Calculated properties

compound & case & functional & remark & total spin magnetic moment (q = +2) [μB] \\
\hline
P_Si–H complex near the interface between SiO2 and the polar faces of 4H-SiC & 5.8 Å into the 4H-SiC from interface 1, the Si face, (0001), of 4H-SiC against SiO2 & HSE06 & one site in one model; the passivant doesn't stay bonded at the defect & 0.00 \\